formula & system & method & remark & result \\
\hline
W interface diffusion at the Ru(0001) ∥ TiN(111) CSL interface (N termination) & 16:13 coincidence cell, rotation angle 13.9°, TiN strained by 0.3% and 0.3% & PBEsol & the same calculation in r2SCAN missed its lab check; an idealized interface & Q along [2-1-10] (formation + migration) 4.01 eV; Q along [01-10] (formation + migration) 4.01 eV; activation energy in the easiest direction minus the bulk value -1.55 eV; segregation-corrected activation energy difference, Q$_{gb}$ + E$_{seg}$ − Q$_{bulk}$ (easiest direction) -2.63 eV \\
migration of P along a Σ3 [1-10](111) symmetric tilt grain boundary in fcc-Cu & - & RPBE & the same calculation in r2SCAN missed its lab check & Q along [1-10] (formation + migration) 1.28 eV; Q along [11-2] (formation + migration) 1.28 eV; activation energy in the easiest direction minus the bulk value -0.01 eV; segregation-corrected activation energy difference, Q$_{gb}$ + E$_{seg}$ − Q$_{bulk}$ (easiest direction) -0.03 eV \\
Br diffusion in bulk fcc Rh & - & r2SCAN & this method missed its lab check & overall diffusion activation energy (migration plus any defect formation) 2.88 eV \\
Cl diffusion in the W bulk & - & RPBE & the same calculation in r2SCAN missed its lab check & overall diffusion activation energy (migration plus any defect formation) 3.87 eV \\